Computed values

compound	space group	functional	remark	highest zone-center phonon [cm⁻¹]
Hg4SSe3	Cm	MACE-MPA-0 (machine-learned potential)	without LO-TO splitting	215